Simulation summary

Compound, System, Theory, Remark, Transition-state energy relative to the separately adsorbed reactants [eV]
elementary step CH2C(CH)CH2O* + O* → CH2C(C)CH2O* + OH* on Ru(10-15), -, r2SCAN+rVV10//rev-vdW-DF2, the same calculation in rev-vdW-DF2 missed its lab check, 1.25
elementary step NH3* + Cl* → NH2* + HCl* on Mo(110), -, RPBE//rev-vdW-DF2, "probably too high; only an estimate, as no saddle converged", 1.85
the reaction Rh(MeCp)* + H* → Rh* + MeCpH* on Rh(111), MeCpH: 1-methylcyclopentadiene, r2SCAN+rVV10//rev-vdW-DF2, "the same calculation in rev-vdW-DF2 missed its lab check; the saddle is only one stage's, and another may be higher; DFT didn't follow the whole path; the slab's lower magnetic state isn't used", 1.19